First-principles data

We ran PET-OMat-S (machine-learned potential) on RuCoIrSi6 (Imm2, orthorhombic) and found that its shear modulus (VRH average) is 60.78 GPa, its Young's modulus (Voigt–Reuss–Hill average) is 162.7 GPa, its isotropic Poisson ratio (VRH) is 0.339, its speed of sound (longitudinal, polycrystalline) is 6.084 km s⁻¹, its isotropic aggregate VS is 3.006 km s⁻¹ and its θD from elastic constants is 414.1 K.
When rubidium telluride (Fm-3m, cubic) (keeping the K2Te lattice) is calculated with LDA, the shear modulus (VRH average) is 4.13 GPa, the Young's modulus (Voigt–Reuss–Hill average) is 11.76 GPa, the elastic stiffness constant C11 is 32.01 GPa, the elastic stiffness constant C12 is 22.59 GPa and the elastic stiffness constant C44 is 3.78 GPa.
We ran PET-OMat-S (machine-learned potential) on MnFePtNi (Pmm2, orthorhombic) and found that its shear modulus (VRH average) is 63.49 GPa and its Young's modulus (Voigt–Reuss–Hill average) is 164.6 GPa.
We ran SevenNet-0 (machine-learned potential) on Sr2ZrNbO6 (P4/mmm, tetragonal) and found that its shear modulus (VRH average) is 71.48 GPa, its Young's modulus (Voigt–Reuss–Hill average) is 186.2 GPa, its elastic stiffness constant C11 is 301.9 GPa, its elastic stiffness constant C12 is 80.86 GPa, its elastic stiffness constant C13 is 85.94 GPa and its elastic stiffness constant C33 is 303.9 GPa.